DFT results

compound; symmetry; system; method; result
NbPd2; No. 71; -2% equibiaxial strain in (100); OFR2; "near-Fermi-level density of states (DOS, window half-width ≈ 0.2 eV) 0.605 states/eV per atom; average vF 5.180 10⁵ m/s; energy difference ΔE with respect to the unstrained lattice 14.06 meV atom⁻¹; ⟨σ∥⟩ (tension positive) -6.951 GPa"
molybdenum diarsenide; No. 12; -; r2SCAN+SOC; near-Fermi-level density of states (DOS, window half-width ≈ 0.2 eV) 0.326 states/eV per atom
TiNbVW; F-43m; at 4.5 GPa; OFR2; "near-Fermi-level density of states (DOS, window half-width ≈ 0.2 eV) 1.619 states/eV per atom; average vF 3.865 10⁵ m/s"
V2Cu3Zn; No. 123; -; r²SCAN; "near-Fermi-level density of states (DOS, window half-width ≈ 0.2 eV) 0.832 states/eV per atom; intraband plasma frequency ωp (isotropic average) 5.764 eV; bare in-plane plasma frequency ωp,ab 6.499 eV; c-axis Drude plasma frequency 3.897 eV; ⟨ρλ⟩ (orientational average) 7.049 10⁻¹⁶ Ω m²; basal-plane ρλ 5.596 10⁻¹⁶ Ω m²"